First-principles data

transition-state theory on rev-vdW-DF2//r2SCAN+rVV10 predicts that the reaction [C4H9S]* + W(CO)6 → [C4H9S]W(CO)5* + CO at a full inhibitor layer of butanethiol (bound by BuSH → C4H9S* + ½ H2; 5.6 per nm²), less one molecule per cell, on bare TiN(100) surface (1.78 nm² slab cell, gas phase at 10 Pa) (remark: not checked against measurements; a higher saddle may lie on the way; an unconfirmed saddle; the reference layer relaxed to a lower form; with estimated vibrations) has a log10 of the reaction probability per surface collision at 250 °C of -33.7. transition-state theory with Eckart tunneling on ωB97M-V//ωB97X-D3(BJ) predicts that the gas-phase reaction between MoO2Br2 and H2O yielding the addition product MoO(OH)2Br2 (remark: not checked against measurements; may be far slower at low pressure) has a log10(k∞/k_coll) at 100 °C of -15.2, a log10(k∞/k_coll) at 200 °C of -13.1, a log10(k∞/k_coll) at 300 °C of -11.6 and a log10(k∞/k_coll) at 400 °C of -10.6. transition-state theory with Eckart tunneling on ωB97M-V//ωB97X-D3(BJ) predicts that the gas-phase reaction SiCl3(CH2CH2CH3) + Si(OCH3)(OSiH3)3 → Si(OSiH3)3(OSiCl2(CH2CH2CH3)) + CH3Cl (second reactant: a molecular model of a methoxy group; surface modeled: silica) (remark: not checked against measurements) has a log10(k∞/k_coll) at 100 °C of -39.8, a log10(k∞/k_coll) at 200 °C of -33.1, a log10(k∞/k_coll) at 300 °C of -28.6 and a log10(k∞/k_coll) at 400 °C of -25.5. transition-state theory with Eckart tunneling on ωB97M-V//ωB97X-D3(BJ) predicts that the gas-phase abstraction Ir(MeCp)(cod) + H → Ir(cyclo[CH2CH2CHCHCH2CHCHCH])(MeCp) + H2 (cod: 1,5-cyclooctadiene) (remark: not checked against measurements) has a log10(k∞/k_coll) at 100 °C of -4.3, a log10(k∞/k_coll) at 200 °C of -3.9, a log10(k∞/k_coll) at 300 °C of -3.5 and a log10(k∞/k_coll) at 400 °C of -3.3.